Simulation summary

TiV3In2Ge2 in P3m1
functional: PET-OMat-S (machine-learned potential)
formation energy: 0.12 eV per atom

Sr2Au3AlSi4 in P-4m2
functional: DFT (PBEsol)
density of states within about 0.2 eV of the Fermi level: 0.284 states/eV per atom